First-principles data

Task: estimate the DFT-r2SCAN result for Ag4EuSb2 (space group R-3m) (remark: metallic, and in good metals electrons carry most of the heat).
Answer: bulk over shear modulus 3.74, longitudinal sound speed 3.06 km/s, transverse sound speed 1.36 km/s, mean sound speed 1.53 km/s, Debye temperature 161 K and minimum lattice thermal conductivity 0.40 W/(m K)

Task: estimate the DFT-r2SCAN result for In2Au7Ag2 (space group Immm) (remark: metallic, and in good metals electrons carry most of the heat).
Answer: bulk over shear modulus 5.39, longitudinal sound speed 3.17 km/s, transverse sound speed 1.22 km/s, mean sound speed 1.39 km/s, Debye temperature 155 K and minimum lattice thermal conductivity 0.44 W/(m K)

Q: What does DFT-r2SCAN give for SnNiEr (space group Pnma) (remark: metallic, and in good metals electrons carry most of the heat)?
A: The bulk over shear modulus is 2.15, the longitudinal sound speed is 4.12 km/s, the transverse sound speed is 2.21 km/s, the mean sound speed is 2.47 km/s, the Debye temperature is 272 K and the minimum lattice thermal conductivity is 0.65 W/(m K).

Q: What does DFT-r2SCAN give for W2CuTmO8 (space group P2/c)?
A: The bulk over shear modulus is 2.73, the longitudinal sound speed is 4.51 km/s, the transverse sound speed is 2.24 km/s, the mean sound speed is 2.51 km/s, the Debye temperature is 327 K and the minimum lattice thermal conductivity is 0.96 W/(m K).

Task: estimate the DFT-r2SCAN result for Ga4Ru4Ba3 (space group I-43m) (remark: metallic, and in good metals electrons carry most of the heat).
Answer: bulk over shear modulus 2.71, longitudinal sound speed 3.80 km/s, transverse sound speed 1.89 km/s, mean sound speed 2.12 km/s, Debye temperature 223 K and minimum lattice thermal conductivity 0.53 W/(m K)

Task: estimate the DFT-r2SCAN result for MnAl2Se3S (space group P1).
Answer: bulk over shear modulus 1.86, longitudinal sound speed 4.35 km/s, transverse sound speed 2.44 km/s, mean sound speed 2.71 km/s, Debye temperature 279 K and minimum lattice thermal conductivity 0.61 W/(m K)

Task: estimate the r2SCAN+rVV10 result for C14H15O22S4Sc3 (space group P-1).
Answer: bulk over shear modulus 1.70, longitudinal sound speed 5.03 km/s, transverse sound speed 2.89 km/s, mean sound speed 3.21 km/s, Debye temperature 436 K and minimum lattice thermal conductivity 1.3 W/(m K)

Task: estimate the DFT-r2SCAN result for RbLaTiO4 (space group P4/nmm).
Answer: bulk over shear modulus 2.03, longitudinal sound speed 5.21 km/s, transverse sound speed 2.84 km/s, mean sound speed 3.17 km/s, Debye temperature 384 K and minimum lattice thermal conductivity 1.0 W/(m K)

Task: estimate the DFT-r2SCAN result for B2CS (space group I-42d).
Answer: bulk over shear modulus 0.98, longitudinal sound speed 13.0 km/s, transverse sound speed 8.52 km/s, mean sound speed 9.33 km/s, Debye temperature 1345 K and minimum lattice thermal conductivity 3.9 W/(m K)

Q: What does DFT-r2SCAN give for AlMnTi2 (space group P4/mmm) (remark: metallic, and in good metals electrons carry most of the heat)?
A: The bulk over shear modulus is 1.85, the longitudinal sound speed is 7.19 km/s, the transverse sound speed is 4.03 km/s, the mean sound speed is 4.48 km/s, the Debye temperature is 548 K and the minimum lattice thermal conductivity is 1.4 W/(m K).

Task: estimate the DFT-r2SCAN result for Ga5AgY6 (space group Cmmm) (remark: metallic, and in good metals electrons carry most of the heat).
Answer: bulk over shear modulus 1.94, longitudinal sound speed 4.49 km/s, transverse sound speed 2.48 km/s, mean sound speed 2.76 km/s, Debye temperature 289 K and minimum lattice thermal conductivity 0.65 W/(m K)

Q: What does DFT-r2SCAN give for Sc12Fe6Sn (space group Im-3) (remark: metallic, and in good metals electrons carry most of the heat)?
A: The bulk over shear modulus is 2.00, the longitudinal sound speed is 5.18 km/s, the transverse sound speed is 2.83 km/s, the mean sound speed is 3.16 km/s, the Debye temperature is 348 K and the minimum lattice thermal conductivity is 0.82 W/(m K).